Calculated properties

When the reaction 6 AlH3(N(CH3)3)(g) + 2 WOF4(g) → W(s) + WO2F2(g) + 6 AlF(g) + 6 N(CH3)3(g) + 9 H2(g) is calculated with rev-vdW-DF2 (remark: this method missed its lab check, putting depositions too far uphill), the reaction energy from total electronic energies is 3.83 eV, the ΔG at 200 °C with each gas at 1 bar is -5.71 eV, the ΔG at 300 °C with each gas at 1 bar is -7.56 eV and the ΔG at 400 °C with each gas at 1 bar is -9.41 eV.

We ran rev-vdW-DF2 on the reaction CoCp2(g) + 4 SiH3Cl(g) → CoSi2(s) + 2 SiCl2(g) + 5 C2H2(g) + 6 H2(g) (remark: this method missed its lab check, putting depositions too far uphill) and found that its reaction energy from total electronic energies is 10.98 eV, its ΔG at 200 °C with each gas at 1 bar is 4.94 eV, its ΔG at 300 °C with each gas at 1 bar is 3.82 eV and its ΔG at 400 °C with each gas at 1 bar is 2.69 eV.